{"compound": "InGaZnO4", "space_group": "P2/m", "system": "F on O's site next to Li on Zn's site, Ga and Zn ordered in rows, charge +1, spin 1/2, on the O site with 3 In and 1 Zn at a mean 2.12 Å, about Cs symmetry, nucleus: In with 6 O at 2.14 to 2.24 Å, 4.58 Å from the atom with the most spin, mean of 2 alike", "method": "PBEsol on HSE06 geometries", "remark": "the isotropic part lacks core polarization", "A_iso(¹¹⁵In) [MHz]": -19.9, "axial hyperfine parameter b for indium-115 (with A∥ = a + 2b) [MHz]": 0.45}
{"compound": "bare Pt(111) slab", "system": "Cl atom (bonded to 3 Pt of the surface) of the adsorbed product of the step MoO2Cl2 → MoO2Cl* + Cl*, surface coverage 0.94 nm⁻²", "method": "RPBE ΔSCF on r2SCAN+rVV10 geometries", "remark": "its lab check passed, but had no case like this; the program warned about the relaxation's electronic state; the product may have lower forms", "chlorine 2p3/2 electron binding energy below the Fermi level after calibration against a single experimental peak [eV]": 198.49}
{"compound": "AlN(10-10), with one OH on each top Al and one H on each top N, after adsorbing 4.3 HF per nm²", "system": "0.93 nm² supercell", "method": "HSE06//r2SCAN+rVV10", "remark": "a rebuilt layer, which a real surface needn't reach; the starting surface has a lower form", "vacuum level offset between the modified and unmodified surfaces (modified minus unmodified), referenced to the bulk-like region of the slab [eV]": -1.26}
{"compound": "transition state of the gas-phase ligand exchange Pt(CH3)2(cod) + Si2H6 → PtH(CH3)(cod) + CH3SiH2SiH3", "system": "singlet path, step 2 of 2; cod: 1,5-cyclooctadiene", "method": "ωB97X-D3(BJ)", "magnitude of ν_imag [1/cm]": 73, "length of the additional Pt-Si bond between the two reactants [angstrom]": 2.40, "MBO(Pt–Si) for the additional bond between reactants 1 and 2": 0.52, "Σq_Hirshfeld (atoms of reactant 1) [e]": 0.17}
{"compound": "CHCHCCH* → CHCCHC* + H* on Ir(211)", "method": "harmonic transition-state theory on rev-vdW-DF2", "remark": "this method missed its lab check on barriers", "log10 of the forward rate constant in s⁻¹ at 200 °C": 7.3, "log10 of the forward rate constant in s⁻¹ at 300 °C": 8.4, "log10 of the forward rate constant in s⁻¹ at 400 °C": 9.2, "log₁₀(k_−1/s⁻¹), reverse step, per site with θ = 1 for each reacting adsorbate, T = 300 °C": 6.8}
{"compound": "hydroxylated monoclinic HfO2(-111) with 2.3 terminal and 2.3 bridging OH/nm²", "system": "reaction O-H* + SiCl4 → O-SiCl3* + HCl (first ligand exchange), 1.31 nm² supercell", "method": "HSE06-D3(BJ)//r2SCAN+rVV10", "remark": "not checked against measurements", "E(separated products) − E(separated reactants) [eV]": -1.54, "product-complex energy relative to the separated reactants (products adsorbed, not yet desorbed) [eV]": -1.92, "desorption energy of the gaseous product [eV]": 0.39}
{"compound": "4H-SiC", "system": "B_C-V_C complex, lowest formation energy configuration for each q", "method": "HSE06", "remark": "not checked against measurements", "min eig(Pij), elastic dipole tensor, q = -1, EF − E_VBM = 0 (positive for expansion) [eV]": -10.7, "middle principal elastic dipole moment at charge -1, Fermi level at VBM (sign convention: positive expands the crystal) [eV]": -0.6, "highest principal component of the elastic dipole tensor, P_max (charge state -1, Fermi level at the valence band maximum, positive for expansion of the host) [eV]": 22.3}
{"compound": "substitutional N at a site 2.2 Å below the Rh(111) surface", "system": "N moves off-site on relaxation", "method": "RPBE on rescaled rev-vdW-DF2 geometries", "remark": "the same calculation in rev-vdW-DF2 missed its lab check on pure metals", "ΔE_sub (N from NH3(g) − 3/2 H2(g), Rh to Rh(s)) [eV]": 3.20, "segregation energy E_seg with respect to the same type of site at a depth of 4.3 Å (negative if this site is favoured) [eV]": -0.68}